Simulation summary

We ran HSE06 defect energies with mass action on Nb-doped WS2 (10^20.5 cm⁻³) grown at 1100 °C with an anion share of 0.77 (remark: an upper limit) and found that its compensating charge density (log10 of the value in cm⁻³) is 12.